First-principles data

The reaction B-N + H2 → B-H + H-N of one molecule with one B-N bond in amorphous SiBCN (hydrogen content 8 at.%, cell composition Si28B24N54C8H10) (at one 1.4 Å bond picked as typical, with the attacked B bonded to 2 N and 1 C, and the leaving N to 1 H, 1 B and 1 Si at angles of 120° and 123° to the bond, at the transition state) was studied in r2SCAN+rVV10 (remark: the glass is a bond-switching model; the attacked bond doesn't fully break), where its Bader charge of the attacked B equals 2.12 e, its Bader charge of the leaving N equals -1.82 e, its Bader charge of the molecule's attacking H equals -0.46 e and its Bader charge of the transferred H equals 0.35 e.

Within r2SCAN+rVV10, the reaction B-O + HCl → B-Cl + H-O of one molecule with one B-O bond in Si28B6P4O75 model of BPSG with three B and two P for every 14 Si (at one 1.35 Å bond picked for a low product, with the attacked B bonded to 3 O, and the leaving O to 1 B and 1 Si at an angle of 134° to the bond, in the product) (remark: the glass is a bond-switching model; the attacked bond doesn't fully break) is found to have a Bader charge of the attacked B of 2.37 e, a Bader charge of the leaving O of -1.54 e, a Bader charge of the molecule's Cl of -0.73 e and a Bader charge of the transferred H of 0.70 e.

The reaction B-O + NH3 → B-NH2 + H-O of one molecule with one B-O bond in BSG oxide with a 4:15 B-to-Si atomic ratio (simulation cell Si30B8O72) (at one 1.36 Å bond picked as typical, with the attacked B bonded to 3 O, and the leaving O to 1 B and 1 Si at an angle of 125° to the bond, before the molecule comes) was studied in r2SCAN+rVV10 (remark: the glass is a bond-switching model), where its Bader charge of the attacked B equals 2.42 e and its Bader charge of the leaving O equals -1.61 e.

Within r2SCAN+rVV10, the reaction B-N + HF → B-F + H-N of one molecule with one B-N bond in sp²-bonded a-BN (unreacted molecule adjacent to a 1.46 Å bond picked for a low-energy TS, target B 3-fold coordinated by N, leaving N 3-fold by B at 95° and 139° to the bond) (remark: the glass is a bond-switching model) is found to have a Bader charge of the attacked B of 2.28 e, a Bader charge of the leaving N of -2.24 e, a Bader charge of the molecule's F of -0.80 e and a Bader charge of the transferred H of 0.70 e.